DFT results

r2SCAN, with faces that a learned potential relaxed and DFT didn't gives LiSc2O3 (space group I4_1/amd) an energy of formation of a 5 nm nanocrystal based on surface slabs optimised with an ML potential instead of DFT of -3.096 eV atom⁻¹. r2SCAN, with faces that a learned potential relaxed and DFT didn't gives Li3CoNi3Al7 (space group R3m) an energy of formation of a 5 nm nanocrystal based on surface slabs optimised with an ML potential instead of DFT of -0.315 eV atom⁻¹.